Calculated properties

Within PBE, Bi substituting for Sn (site 3 of 3) in SiSn [Imm2] (under -1.2% of biaxial strain in the (001) plane, 6.67% Bi) is found to have a lattice constant a of 4.197 Å, a lattice constant b of 4.246 Å, a lattice constant c of 18.61 Å, a mean distance from the doped site to its 4 nearest neighbours of 2.827 Å and a change in volume per atom of 0.892 %.